* Mo3S2SeTe3, 2D sheet: DFT (PBEsol) energy of mixing from MoSTe and MoSeTe as such sheets 6.610 meV/atom
* Mo3SSe2Te3, 2D sheet: DFT (r2SCAN) (remark: doubtful: it includes the strain energy of another functional's geometry) energy of mixing from MoSTe and MoSeTe as such sheets 3.143 meV/atom